First-principles data

Q: What does DFT (r2SCAN) give for Mg2RhZn6 [No. 164]?
A: The unscreened plasma energy of free electrons is 5.64 eV, the least unscreened plasma energy over polarisations is 5.22 eV, the lowest plasmon is 12.89 eV, the plasmonic quality −ε1/ε2 at 633 nm is 0.76, the sunlight absorbed by an opaque piece is 27 % and the daylight through a 10 nm film is 23 %.

Q: What does DFT (r2SCAN) give for K2Be2Si6O15 [Cmc21]?
A: The formation energy is -2.95 eV per atom.

Task: estimate the r2SCAN+U result for SrCoP2O7 [No. 14].
Answer: bulk over shear modulus 1.78, longitudinal sound speed 5.74 km/s, transverse sound speed 3.25 km/s, mean sound speed 3.61 km/s, Debye temperature 461 K and minimum lattice thermal conductivity 1.3 W/(m K)

Q: What does DFT (r2SCAN) give for Mn2Co [No. 62]?
A: The theoretical band gap is 0.00 eV.

Task: estimate the DFT (r2SCAN) result for KSmP2S6 [No. 4].
Answer: electrons per atom (filled shells, K 3p) 6.0, band centre from the valence band top (filled shells, K 3p) -12.42 eV, electrons per atom (filled shells, Sm 5d) 1.7, electrons per atom (filled shells, P 3p) 2.9, electrons per atom (filled shells, S 3p) 4.6 and band centre from the valence band top (filled shells, S 3p) -1.99 eV

Q: What does DFT (r2SCAN) give for LaIrO5 [No. 2]?
A: The shear modulus is 31.1 GPa, the Young's modulus is 80.9 GPa, the Poisson ratio is 0.30, the density is 6.62 g/cm³, the hydrostatic bulk modulus is 60.7 GPa and the universal anisotropy index is 22.

Task: estimate the r2SCAN+rVV10 result for C16H12CoN2O6 [No. 14].
Answer: magnetic moment 0.08 μB per atom

Task: estimate the DFT (r2SCAN) result for ScPd2In4 [P4/mmm].
Answer: plasma frequency 4.48 eV, rms Fermi velocity 6.50 ×10⁵ m/s, resistivity times mean free path 17.1 ×10⁻¹⁶ Ω m², lowest plasma frequency 3.98 eV, highest plasma frequency 4.71 eV and resistivity times mean free path along best axis 15.6 ×10⁻¹⁶ Ω m²

Q: What does hybrid DFT (HSE06) give for CaZrV2O7 [C2]?
A: The theoretical band gap is 2.31 eV.

Q: What does GW (G0W0 from r2SCAN) give for ordered Hf0.25Zr0.75S2 [No. 166]?
A: The theoretical band gap is 1.92 eV.

Task: estimate the DFT (r2SCAN) result for Sc2MgFe [No. 123].
Answer: log moment slope with log volume 1.45 and hydrostatic bulk modulus 55.0 GPa

Q: What does r2SCAN+rVV10 give for YMnB [No. 129]?
A: The site moments (Mn) is 2.09 μB and the site moments (B) is -0.15 μB.

Task: estimate the DFT (r2SCAN) result for Rb6Be8O11 [P-1].
Answer: distance to the next valence band 0.04 eV

Q: What does DFT (r2SCAN) give for Mg3Rh3In [No. 166]?
A: The interband ε2 (0.5 eV) is 20, the interband ε2 (0.75 eV) is 19, the interband ε2 (1 eV) is 21, the interband ε2 (1.25 eV) is 24, the interband ε2 (1.5 eV) is 26 and the interband ε2 (2 eV) is 21.

Q: What does DFT (r2SCAN) give for YBiSiO5 [No. 61]?
A: The electron mass (along c) is 0.90 m_e, the electron mass (along a) is 1.3 m_e and the electron mass (along b) is 1.5 m_e.

Task: estimate the r2SCAN+SOC result for C14H11BrO2S [No. 4].
Answer: valence spin splitting 0.00 meV and conduction spin splitting 0.00 meV